First-principles data

Within HSE, Mg2AgAlS4 in Aem2, No. 39 is found to have a density ρ of 2.934 g/cm3, a ⟨dNN⟩ of 2.332 Å, an a-axis lattice constant of 7.885 Å, a unit-cell edge length b of 7.881 Å and a c lattice constant of 11.36 Å.
Pb3SnSeSTe2 in Cm was studied in HSE, where its density ρ equals 7.440 g/cm3 and its ⟨dNN⟩ equals 2.959 Å.
Cd4SnSTe4 in R-3m, No. 166 was studied in r²SCAN, where its density ρ equals 6.784 g/cm3, its ⟨dNN⟩ equals 2.969 Å, its a-axis lattice constant equals 4.251 Å, its c lattice constant equals 52.12 Å and its average of the 6 shortest interatomic distances from the Cd site equals 2.987 Å.
Within GGA-PBEsol, AlSe in Pnnm, No. 58 is found to have a density ρ of 3.362 g/cm3, a ⟨dNN⟩ of 2.439 Å, an a-axis lattice constant of 5.755 Å, a unit-cell edge length b of 9.579 Å, a c lattice constant of 3.797 Å and an average of the 4 shortest interatomic distances from the Al site of 2.479 Å.
CdAlH5 in Immm, No. 71 was studied in HSE, where its density ρ equals 3.216 g/cm3, its ⟨dNN⟩ equals 1.741 Å, its a-axis lattice constant equals 3.406 Å, its unit-cell edge length b equals 6.129 Å, its c lattice constant equals 7.144 Å and its average distance from the H site to the atoms in its nearest-neighbour shell equals 1.723 Å.
VCo4Ga3 in I4/mmm, No. 139 was studied in GGA-PBEsol, where its density ρ equals 8.965 g/cm3, its ⟨dNN⟩ equals 2.451 Å, its a-axis lattice constant equals 4.018 Å, its c lattice constant equals 11.38 Å and its average of the 8 shortest interatomic distances from the V site equals 2.448 Å.
Within GGA-PBEsol, Ba2SrFeS6 in I4/m, No. 87 is found to have a density ρ of 4.172 g/cm3, a ⟨dNN⟩ of 2.491 Å, an a-axis lattice constant of 6.945 Å, a c lattice constant of 10.08 Å and an average distance from the S site to the atoms in its nearest-neighbour shell of 2.243 Å.
Within HSE06+D3, Ge2H6O2Se in Cmcm, No. 63 is found to have a density ρ of 2.762 g/cm3, a ⟨dNN⟩ of 1.550 Å, an a-axis lattice constant of 7.628 Å, a unit-cell edge length b of 9.518 Å, a c lattice constant of 8.687 Å and an average of the 2 shortest interatomic distances from the Se site of 1.648 Å.
Within r²SCAN, Mg5Hg3 in Cmmm, No. 65 is found to have a density ρ of 7.261 g/cm3, a ⟨dNN⟩ of 2.926 Å, an a-axis lattice constant of 7.662 Å, a unit-cell edge length b of 9.390 Å, a c lattice constant of 4.599 Å and an average distance from the Hg site to the atoms in its nearest-neighbour shell of 3.169 Å.
Within r²SCAN, HfTiPd2Ge4 in P4mm, No. 99 is found to have a density ρ of 9.241 g/cm3, a ⟨dNN⟩ of 2.661 Å, an a-axis lattice constant of 3.837 Å, a c lattice constant of 8.905 Å and an average of the 12 shortest interatomic distances from the Pd site of 2.779 Å.
Within r²SCAN, Ag2AuCu5 in Immm, No. 71 is found to have a density ρ of 11.03 g/cm3, a ⟨dNN⟩ of 2.636 Å, an a-axis lattice constant of 7.444 Å, a unit-cell edge length b of 7.629 Å and a c lattice constant of 7.747 Å.
TiFe6Ge6 in Immm, No. 71 was studied in r²SCAN, where its density ρ equals 7.674 g/cm3, its ⟨dNN⟩ equals 2.508 Å, its a-axis lattice constant equals 5.025 Å, its unit-cell edge length b equals 8.093 Å, its c lattice constant equals 8.713 Å and its average of the 20 shortest interatomic distances from the Ti site equals 3.072 Å.
Ti3S3Se2Te in P3m1, No. 156 was studied in r2SCAN+D3(BJ), where its density ρ equals 4.555 g/cm3, its ⟨dNN⟩ equals 2.497 Å, its a-axis lattice constant equals 3.500 Å, its c lattice constant equals 18.05 Å and its average distance from the Ti site to the atoms in its nearest-neighbour shell equals 2.468 Å.
cubic K2GeF6 was studied in r²SCAN, where its density ρ equals 3.267 g/cm3, its ⟨dNN⟩ equals 2.048 Å, its a-axis lattice constant equals 8.135 Å and its average distance from the F site to the atoms in its nearest-neighbour shell equals 1.809 Å. As measured, it has a density of 3.01 g/cm³ (cubic) and a = 8.357 Å (cubic).
Sc8Co4SnSb3 in Cm, No. 8 was studied in GGA-PBEsol, where its density ρ equals 6.052 g/cm3, its ⟨dNN⟩ equals 2.633 Å, its a-axis lattice constant equals 11.35 Å, its unit-cell edge length b equals 8.579 Å, its c lattice constant equals 6.756 Å and its lattice angle β of the conventional cell equals 115.8 °.
Pt3PdTe8 in R-3m was studied in r2SCAN+D3(BJ), where its density ρ equals 8.831 g/cm3, its ⟨dNN⟩ equals 2.683 Å, its a-axis lattice constant equals 7.932 Å, its c lattice constant equals 17.73 Å and its average of the 3 shortest interatomic distances from the Te site equals 2.686 Å.